Simulation summary

PBEsol at r2SCAN's lattice predicts that the tellurium-carbon pair (Te(Si)–C(i)) in Si (charge +2, C1 symmetry, local vibrational mode: the highest of 5, mainly a stretch of Si-C) has a harmonic frequency calculated in the 64-atom host supercell with one k-point of 856 cm⁻¹.

r2SCAN-D4//ωB97X-D3(BJ) predicts that the gas-phase dissociative electron attachment e⁻ + La(OH) → La⁻ + OH (remark: not checked against measurements; an atom's spin-orbit lowering may be too small) has a thermodynamic threshold energy at 0 K of 4.78 eV.

PBEsol ΔSCF on r2SCAN+rVV10 geometries predicts that a Hf atom (in Cl2H2HfN; bonded to N and 2 Cl, and to 2 O of the surface) of the adsorbed product of the step O-HfCl3* + NH3 → O-HfCl2(NH2)* + HCl (earlier: HfCl4 binds at O-H and loses Cl as HCl) on low-cristobalite SiO2 (101) facet terminated by single silanols at 4.9/nm² (at a coverage of 0.61/nm²) (remark: not checked against measurements; the product may have lower forms; less sure for a transition metal in a compound) has a Hf 4f7/2 XPS peak shift in binding energy, referenced to Hf with 4 bonded Cl neighbours in HfCl4 vapour of -1.29 eV.

transition-state theory on rev-vdW-DF2//r2SCAN+rVV10 gives the reaction HfCp(NMe2)3 → C11H22HfN3* + H* (by C-H scission; HfCp(NMe2)3 = (cyclopentadienyl)tris(dimethylamido)hafnium) at a full inhibitor layer of 2,2,6,6-tetramethyl-3,5-heptanedione (enol) (bound by Hthd → C11H19O2* + ½ H2; 1.9 per nm²), less one molecule per cell, on clean Ru(0001) surface (lateral cell area 1.57 nm², under 10 Pa of gas) (remark: not checked against measurements; the inhibitors move aside, over an unknown barrier; with estimated vibrations) an Arrhenius activation energy Ea with the adsorbed state as initial state, T = 250 °C of 0.80 eV, a log10 of the surface reaction rate constant relative to the adsorbed state, k in s⁻¹, T = 250 °C of 5.3, a log10(k_rev/s⁻¹) at 250 °C of 3.5 and a decadic logarithm of the reaction probability per incident molecule at 250 °C of -0.2.